Computed values

An In atom (with a share of the trapped electrons; neighbours O at 2.15, 2.19, 2.27 and 2.31 Å; nearest metal In at 2.78 Å; 1.77 Å from the defect) at an O vacancy holding one H (charge -1; as H on metal; the missing O was bonded to 3 In; nearest metals In at 1.8 Å, In at 2.0 Å, In at 2.5 Å, Zn at 2.6 Å and In at 3.6 Å) in amorphous In-Ga-Zn-O (In:Ga:Zn = 3:1:1) was studied in HSE06 on r2SCAN geometries (remark: such values missed their lab check, which had only other elements; a learned potential made the glass; metals trap two of the electrons, and in HSE06 such forms are almost never as stable as charge +1), where its quadrupole coupling C_Q of ¹¹⁵In equals -223 MHz and its field-gradient asymmetry η equals 0.61.

An In atom (bonded to 5 O; 3.42 Å from the defect) at an O vacancy holding two H (charge +2; as one H on metal and a hydroxyl; the missing O was bonded to 2 In and 1 Ga; nearest metals Ga at 1.8 Å, In at 2.1 Å, In at 3.0 Å, Ga at 3.7 Å and Ga at 3.7 Å) in InGaZnO4 with an amorphous structure was studied in r2SCAN (remark: such values missed their lab check, which had only other elements; a learned potential made the glass), where its quadrupole coupling C_Q of ¹¹⁵In equals 124 MHz and its field-gradient asymmetry η equals 0.39.

An In atom (bonded to 5 O at 2.04 to 2.25 Å) (the lower in coupling of 2 such) in amorphous indium-gallium oxide (3:1 In:Ga) (pristine structure from quench run 1) was studied in HSE06 on r2SCAN geometries (remark: such values missed their lab check, which had only other elements; a learned potential made the glass; the sign means little, as η is near 1), where its quadrupole coupling C_Q of ¹¹⁵In equals 233 MHz.

An In atom (with a share of the trapped electrons; neighbours O at 2.17, 2.25, 2.28 and 2.53 Å; nearest metal In at 3.10 Å; 3.25 Å from the defect) at an O vacancy (charge 0; the missing O was bonded to 2 In and 2 Zn; nearest metals In at 2.1 Å, Zn at 2.1 Å, Zn at 2.6 Å, In at 3.2 Å and In at 3.5 Å) in amorphous In-Ga-Zn-O (In:Ga:Zn = 4:2:3) was studied in LAK on r2SCAN geometries (remark: such values missed their lab check, which had only other elements; a learned potential made the glass; it may ionize in a larger cell; includes a lasting rearrangement of the glass), where its quadrupole coupling C_Q of ¹¹⁵In equals -287 MHz and its field-gradient asymmetry η equals 0.44.

An In atom (bonded to 5 O; 3.96 Å from the defect) at an O vacancy (charge +2; the missing O was bonded to 2 In, 1 Ga and 1 Zn; nearest metals Zn at 1.9 Å, In at 2.3 Å, In at 2.5 Å, Ga at 2.5 Å and Ga at 3.6 Å) in amorphous In-Ga-Zn-O (In:Ga:Zn = 10:1:1) was studied in r2SCAN (remark: such values missed their lab check, which had only other elements; a learned potential made the glass), where its quadrupole coupling C_Q of ¹¹⁵In equals 242 MHz and its field-gradient asymmetry η equals 0.31.

Within HSE06 on r2SCAN geometries, an In atom (bonded to 6 O at 2.08 to 2.51 Å) in In2O3 with an amorphous structure (pristine structure from quench run 2) (remark: such values missed their lab check, which had only other elements; a learned potential made the glass) is found to have a quadrupole coupling C_Q of ¹¹⁵In of 229 MHz.

An In atom (bonded to 6 O; 2.74 Å from the defect) at interstitial H (charge +1; as a hydroxyl; nearest metals Zn at 2.2 Å, Zn at 2.3 Å, In at 2.7 Å, In at 2.7 Å and In at 2.8 Å) in amorphous In-Ga-Zn-O (In:Ga:Zn = 4:1:1) was studied in HSE06 on r2SCAN geometries (remark: such values missed their lab check, which had only other elements; a learned potential made the glass; includes a lasting rearrangement of the glass), where its quadrupole coupling C_Q of ¹¹⁵In equals -208 MHz.

An In atom (neighbours O at 2.08, 2.13, 2.14, 2.16 and 2.62 Å; nearest metal Zn at 3.02 Å; 2.49 Å from the defect) at interstitial H (charge +1; as a hydroxyl; nearest metals Zn at 2.3 Å, Zn at 2.4 Å, Zn at 2.4 Å, In at 2.5 Å and Zn at 2.6 Å) in amorphous In-Ga-Zn-O (In:Ga:Zn = 1:1:4) was studied in LAK on r2SCAN geometries (remark: such values missed their lab check, which had only other elements; a learned potential made the glass; includes a lasting rearrangement of the glass), where its quadrupole coupling C_Q of ¹¹⁵In equals -216 MHz and its field-gradient asymmetry η equals 0.70.

Within LAK on r2SCAN geometries, an In atom (bonded to 5 O; 2.76 Å from the defect) at an O vacancy holding two H (charge +2; as one H on metal and a hydroxyl; the missing O was bonded to 3 In; nearest metals In at 1.9 Å, In at 2.1 Å, In at 2.3 Å, In at 3.1 Å and Ga at 3.3 Å) in amorphous In-Ga-Zn-O (In:Ga:Zn = 2:1:1) (remark: such values missed their lab check, which had only other elements; a learned potential made the glass) is found to have a quadrupole coupling C_Q of ¹¹⁵In of -206 MHz.

Within HSE06 on r2SCAN geometries, an In atom (bonded to 6 O; 3.36 Å from the defect) at interstitial H (charge +1; as a hydroxyl; nearest metals Ga at 2.4 Å, In at 2.5 Å, Zn at 2.8 Å, Ga at 2.9 Å and In at 3.4 Å) in amorphous In-Ga-Zn oxide (In:Ga:Zn = 2:2:1) (remark: such values missed their lab check, which had only other elements; a learned potential made the glass) is found to have a quadrupole coupling C_Q of ¹¹⁵In of 269 MHz.

An In atom (with a share of the trapped electrons; neighbours O at 2.06, 2.23, 2.24 and 2.26 Å; nearest metal Zn at 2.73 Å; 4.39 Å from the defect) at interstitial H (charge -1; as a hydroxyl; nearest metals Zn at 2.4 Å, Zn at 2.5 Å, In at 2.5 Å, In at 2.6 Å and In at 2.7 Å) in amorphous indium-zinc oxide (1:1 In:Zn) was studied in HSE06 on r2SCAN geometries (remark: such values missed their lab check, which had only other elements; a learned potential made the glass; it may ionize in a larger cell; metals trap two of the electrons, and in HSE06 such forms are almost never as stable as charge +1; includes a lasting rearrangement of the glass), where its quadrupole coupling C_Q of ¹¹⁵In equals -248 MHz and its field-gradient asymmetry η equals 0.54.

An In atom (bonded to 6 O; 3.03 Å from the defect) at an O vacancy holding one H (charge -1; as H on metal; the missing O was bonded to 2 In and 1 Ga; nearest metals Ga at 1.5 Å, In at 2.0 Å, In at 2.4 Å, Ga at 3.0 Å and Ga at 3.4 Å) in amorphous indium-gallium oxide (1:2 In:Ga) was studied in HSE06 on r2SCAN geometries (remark: such values missed their lab check, which had only other elements; a learned potential made the glass; metals trap two of the electrons, and in HSE06 such forms are almost never as stable as charge +1), where its quadrupole coupling C_Q of ¹¹⁵In equals 165 MHz.